Calculated properties

Within r2SCAN shifted to the HSE06 gap with spin–orbit coupling, AgBr₅CaTl₂ [Cmc2₁] is found to have a refractive index for 589 nm light polarised parallel to the a-axis of 2.19, a refractive index at 589 nm for light polarized along b of 2.18 and a nc(589 nm) of 2.15.
Within r2SCAN+rVV10 shifted to the HSE06 gap, BaMgS₂ [P2₁/c] is found to have a principal refractive index at 589 nm (19° from a) of 2.22, a refractive index at 589 nm for light polarized along b of 2.23 and a refractive index at 589 nm at 33° to the c axis of 2.24.